At the r2SCAN+rVV10 level, BiCdI (P21/m) shows an electron mass within layers of 0.19 m_e, an electron density of states mass of 0.34 m_e, an effective density of conduction states at 300 K of 5e+18 per cm³, a distance to the next conduction band of 0.75 eV, a hole mass of 0.60 m_e and a hole mass within layers of 0.69 m_e. According to r2SCAN+rVV10, PbO (#39) has an electron mass within layers of 0.27 m_e, an electron density of states mass of 0.85 m_e, an effective density of conduction states at 300 K of 2e+19 per cm³, a distance to the next conduction band of 1.09 eV, a hole mass of 1.8 m_e and a hole mass within layers of 2.3 m_e. According to r2SCAN+rVV10, PbPuBr6 (#12) has an electron mass within layers of 2.7 m_e, an electron density of states mass of 5.4 m_e, an effective density of conduction states at 300 K of 3.1e+20 per cm³, a distance to the next conduction band of its spin of 0.24 eV, a distance to the conduction bottom of the other spin of 1.18 eV and a hole mass of 0.97 m_e. According to r2SCAN+rVV10, C4H5LiO2 (C2/c) has an electron mass within layers of 8.9 m_e, an electron density of states mass of 12 m_e, an effective density of conduction states at 300 K of 9.9e+20 per cm³, a distance to the next conduction band of 0.00 eV, a hole mass of 2.6 m_e and a hole mass within layers of 3.5 m_e. According to r2SCAN+rVV10, UOI (#12) has an electron mass within layers of 4.5 m_e, an electron density of states mass of 7.9 m_e, an effective density of conduction states at 300 K of 5.6e+20 per cm³, a distance to the next conduction band of its spin of 0.00 eV, a hole mass of 11 m_e and a hole mass within layers of 7.2 m_e. At the r2SCAN+rVV10 level, InTe (#12) shows an electron mass within layers of 0.14 m_e, an electron density of states mass of 0.14 m_e, an effective density of conduction states at 300 K of 1.4e+18 per cm³, a distance to the next conduction band of 1.50 eV, a hole mass of 0.25 m_e and a hole mass within layers of 0.21 m_e. As measured, InTe (tetragonal, I4/mcm) has a hole mass of 0.26 m_e. At the r2SCAN level, KPuSn2F8 (#2) shows an electron mass within layers of 21 m_e, an electron density of states mass of 9.7 m_e, an effective density of conduction states at 300 K of 7.6e+20 per cm³, a distance to the next conduction band of its spin of 0.33 eV, a distance to the conduction bottom of the other spin of 0.65 eV and a hole density of states mass of 32 m_e. According to r2SCAN+rVV10, C11H11NO5Zn (#2) has an electron mass within layers of 20 m_e, an electron density of states mass of 12 m_e, an effective density of conduction states at 300 K of 1e+21 per cm³, a distance to the next conduction band of 0.40 eV, a hole mass of 12 m_e and a hole mass within layers of 8.2 m_e. At the r2SCAN+rVV10 level, Zr(HPO4)2·H2O (#14) shows an electron mass within layers of 6.7 m_e, an electron density of states mass of 12 m_e, an effective density of conduction states at 300 K of 1e+21 per cm³, a distance to the next conduction band of 0.00 eV, a hole mass of 8.0 m_e and a hole mass within layers of 5.4 m_e. According to r2SCAN+rVV10, InI2Br (#2) has an electron mass within layers of 0.86 m_e, an electron density of states mass of 1.6 m_e, an effective density of conduction states at 300 K of 4.9e+19 per cm³, a distance to the next conduction band of 0.59 eV, a hole mass of 2.3 m_e and a hole mass within layers of 2.1 m_e. According to r2SCAN+rVV10, TlCdCl2F (#11) has an electron mass within layers of 0.48 m_e, an electron density of states mass of 1.4 m_e, an effective density of conduction states at 300 K of 4.4e+19 per cm³, a distance to the next conduction band of 0.46 eV, a hole mass of 2.5 m_e and a hole mass within layers of 2.7 m_e. According to r2SCAN+rVV10, BePH (#12) has an electron mass within layers of 0.54 m_e, an electron density of states mass of 0.96 m_e, an effective density of conduction states at 300 K of 2.4e+19 per cm³, a distance to the next conduction band of 0.45 eV, a hole mass of 1.8 m_e and a hole mass within layers of 1.4 m_e. According to r2SCAN+rVV10, C12H8N2O9P2VZn2 (P-1) has an electron mass within layers of 4.5 m_e, an electron density of states mass of 5.9 m_e, an effective density of conduction states at 300 K of 3.6e+20 per cm³, a distance to the next conduction band of its spin of 0.13 eV, a distance to the conduction bottom of the other spin of 0.00 eV and a hole density of states mass of 14 m_e. According to r2SCAN+rVV10, BiSe2 (#12) has an electron mass within layers of 0.22 m_e, an electron density of states mass of 0.34 m_e, an effective density of conduction states at 300 K of 5e+18 per cm³, a distance to the next conduction band of 0.90 eV, a hole mass of 0.48 m_e and a hole mass within layers of 0.38 m_e. At the r2SCAN+rVV10 level, C4H14Al2N2O10P2 (P21/c) shows an electron mass within layers of 0.65 m_e, an electron density of states mass of 0.74 m_e, an effective density of conduction states at 300 K of 1.6e+19 per cm³, a distance to the next conduction band of 1.05 eV, a hole mass of 6.3 m_e and a hole mass within layers of 9.0 m_e. According to r2SCAN+U+rVV10, CaCo2Cl6 (#12) has an electron mass within layers of 12 m_e, an electron density of states mass of 17 m_e, an effective density of conduction states at 300 K of 1.7e+21 per cm³, a distance to the next conduction band of its spin of 0.00 eV, a hole mass of 6.9 m_e and a hole mass within layers of 5.6 m_e. At the r2SCAN+rVV10 level, Pb2US4I (C2/m) shows an electron mass within layers of 11 m_e, an electron density of states mass of 9.8 m_e, an effective density of conduction states at 300 K of 7.7e+20 per cm³, a distance to the next conduction band of its spin of 0.07 eV, a hole mass of 0.84 m_e and a hole mass within layers of 0.67 m_e. According to r2SCAN+rVV10, PbHfBr6 (#12) has an electron mass within layers of 1.0 m_e, an electron density of states mass of 4.5 m_e, an effective density of conduction states at 300 K of 2.4e+20 per cm³, a distance to the next conduction band of 0.05 eV, a hole mass of 0.72 m_e and a hole mass within layers of 0.50 m_e. According to r2SCAN+rVV10, ordered Sn0.5Ge0.5S (#6) has an electron mass within layers of 0.43 m_e, an electron density of states mass of 0.35 m_e, an effective density of conduction states at 300 K of 5.1e+18 per cm³, a distance to the next conduction band of 0.84 eV, a hole mass of 0.36 m_e and a hole mass within layers of 0.44 m_e. According to r2SCAN+rVV10, C2H2F3KO4S (#14) has an electron mass within layers of 0.83 m_e, an electron density of states mass of 0.82 m_e, an effective density of conduction states at 300 K of 1.9e+19 per cm³, a distance to the next conduction band of 0.76 eV, a hole mass of 17 m_e and a hole mass within layers of 11 m_e. According to r2SCAN+rVV10, Zn2(O2)F4 (#12) has an electron mass within layers of 4.4 m_e, an electron density of states mass of 7.1 m_e, an effective density of conduction states at 300 K of 4.8e+20 per cm³, a distance to the next conduction band of its spin of 0.28 eV, a hole mass of 12 m_e and a hole mass within layers of 7.8 m_e. At the r2SCAN+rVV10 level, C7H7BF3KO (#29) shows an electron mass within layers of 2.9 m_e, an electron density of states mass of 3.4 m_e, an effective density of conduction states at 300 K of 1.6e+20 per cm³, a distance to the next conduction band of 0.05 eV, a hole mass within layers of 40 m_e and a hole density of states mass of 19 m_e. According to r2SCAN+U+rVV10, FeCr2O8(NO2) (#12) has an electron mass within layers of 17 m_e, an electron density of states mass of 16 m_e, an effective density of conduction states at 300 K of 1.6e+21 per cm³, a distance to the next conduction band of its spin of 0.00 eV, a hole mass of 3.9 m_e and a hole mass within layers of 2.7 m_e. According to r2SCAN+rVV10, GdIrI6 (#5) has an electron mass within layers of 2.8 m_e, an electron density of states mass of 3.7 m_e, an effective density of conduction states at 300 K of 1.8e+20 per cm³, a distance to the next conduction band of its spin of 0.07 eV, a distance to the conduction bottom of the other spin of 0.04 eV and a hole mass of 1.7 m_e. At the r2SCAN+rVV10 level, SrSnBr4 (P2/m) shows an electron mass within layers of 0.54 m_e, an electron density of states mass of 2.0 m_e, an effective density of conduction states at 300 K of 7e+19 per cm³, a distance to the next conduction band of 0.85 eV, a hole mass of 1.3 m_e and a hole mass within layers of 1.1 m_e. According to r2SCAN+rVV10, Ba(OH)Br·4H2O (#2) has an electron mass within layers of 0.45 m_e, an electron density of states mass of 0.49 m_e, an effective density of conduction states at 300 K of 8.5e+18 per cm³, a distance to the next conduction band of 1.79 eV, a hole mass of 7.3 m_e and a hole mass within layers of 5.0 m_e. According to r2SCAN+rVV10, C34H30N2NiO12 (#2) has an electron mass within layers of 4.9 m_e, an electron density of states mass of 4.8 m_e, an effective density of conduction states at 300 K of 2.6e+20 per cm³, a distance to the next conduction band of its spin of 0.42 eV, a distance to the conduction bottom of the other spin of 0.02 eV and a hole mass of 37 m_e. At the r2SCAN+rVV10 level, Pa2SCl8 (#12) shows an electron mass within layers of 10 m_e, an electron density of states mass of 16 m_e, an effective density of conduction states at 300 K of 1.6e+21 per cm³, a distance to the next conduction band of 0.00 eV, a hole mass of 3.1 m_e and a hole mass within layers of 2.1 m_e. At the r2SCAN+rVV10 level, KH3Se2O6 (#60) shows an electron mass within layers of 1.5 m_e, an electron density of states mass of 1.4 m_e, an effective density of conduction states at 300 K of 4e+19 per cm³, a distance to the next conduction band of 0.10 eV, a hole mass of 6.6 m_e and a hole mass within layers of 5.6 m_e. At the r2SCAN+rVV10 level, NaVO2(IO3)2·H2O (#4) shows an electron mass within layers of 6.7 m_e, an electron density of states mass of 9.7 m_e, an effective density of conduction states at 300 K of 7.6e+20 per cm³, a distance to the next conduction band of 0.00 eV, a hole mass of 11 m_e and a hole mass within layers of 10 m_e. At the r2SCAN+rVV10 level, AlBS3 (Cmc21) shows an electron mass within layers of 0.34 m_e, an electron density of states mass of 0.97 m_e, an effective density of conduction states at 300 K of 2.4e+19 per cm³, a distance to the next conduction band of 0.25 eV, a hole mass of 1.1 m_e and a hole mass within layers of 0.77 m_e. According to r2SCAN+U+rVV10, CoMnO4 (#10) has an electron mass within layers of 0.92 m_e, an electron density of states mass of 0.68 m_e, an effective density of conduction states at 300 K of 1.4e+19 per cm³, a distance to the next conduction band of its spin of 0.86 eV, a distance to the conduction bottom of the other spin of 0.20 eV and a hole mass of 3.1 m_e.